Calculated properties

When Li2TlSbBr6 (R-3) is calculated with optB88-vdW, the incompressibility is 15 GPa.